Calculated properties

compound & space group & theory & remark & energy relative to the composition-weighted average of KBaHgBi and KBaHgSb in their F$\bar{4}$3m forms [meV/atom] \\
\hline
K$_{4}$Ba$_{4}$Hg$_{4}$BiSb$_{3}$ & P$\bar{4}$3m & DFT (LDA) & doubtful: it includes the strain energy of another functional's geometry & 0.081 \\